We ran HSE06 on BaV3O8 (space group C2/m) (-1% biaxial strain in the (001) plane) and found that its maximum local spin moment is 0.934 Bohr magnetons.

When NbTe₂ (space group P6₃/mmc) (-1% biaxial strain parallel to (0001)) is calculated with r2SCAN+D3(BJ) (remark: doubtful), the εzz (z normal to the (0001) plane) is 1.377 %.

We ran PET-OMat-S (machine-learned potential) on MgSiZn (space group P6₃/mmc) and found that its formation energy from the elements is 0.00 eV atom⁻¹.

We ran PBEsol on FeMnNi₄Pt₂ (space group Pmm2) (-1.6% biaxial strain parallel to (001)) and found that its N(E) within ~0.2 eV of EF is 0.891 states/eV per atom, its spin polarisation near the Fermi level is -14.96 %, its maximum local spin moment is 3.326 Bohr magnetons, its elastic strain energy is 5.911 meV atom⁻¹ and its average in-plane stress (σxx + σyy)/2 (tensile > 0) is -4.770 GPa.

We ran PBEsol on Ba2InSbP (space group P21/m) (at 0.5 GPa) and found that its N(E) within ~0.2 eV of EF is 0.473 states/eV per atom.

We ran r2SCAN on N₂Y₃ (space group R-3m) (remark: doubtful: the cell is unstable against strain in DFT) and found that its single-crystal elastic constant C11 is 215.8 GPa, its single-crystal elastic constant C12 is 62.07 GPa, its single-crystal elastic constant C13 is 35.08 GPa, its single-crystal elastic constant C33 is 197.4 GPa and its single-crystal elastic constant C44 is -17.51 GPa.

We ran PET-MAD-S 1.6 (machine-learned potential) on Ga13P2 (space group R-3m) and found that its bulk modulus B0 is 52 GPa.

When AlInS₃ (space group R3c) is calculated with MACE-MPA-0 (machine-learned potential), the arithmetic mean of the Voigt and Reuss shear moduli is 31.63 GPa, the VRH Young's modulus is 83.92 GPa, the single-crystal elastic constant C11 is 136.7 GPa, the single-crystal elastic constant C12 is 69.39 GPa, the single-crystal elastic constant C13 is 47.99 GPa and the single-crystal elastic constant C33 is 125.8 GPa.

When Ge₄PdSc₅ (space group P4/mmm) is calculated with PET-OMat-S (machine-learned potential), the formation energy from the elements is -0.67 eV atom⁻¹.

When InSb₃Se₂Te₄ (space group Imm2) is calculated with LDA, the N(E) within ~0.2 eV of EF is 0.492 states/eV per atom.

We ran r2SCAN on PbAg2GeO4 (space group I222) and found that its a-axis length is 5.946 Å, its b-axis length is 6.036 Å, its unit cell dimension c is 6.614 Å, its mass density is 7.830 g/cc and its nearest-neighbor distance averaged over all atoms is 2.008 Å.

We ran TPSS on Mg₅P₄Sr (space group P-3m1) (remark: doubtful: it includes the strain energy of another functional's geometry) and found that its formation energy from the elements is -0.89 eV atom⁻¹.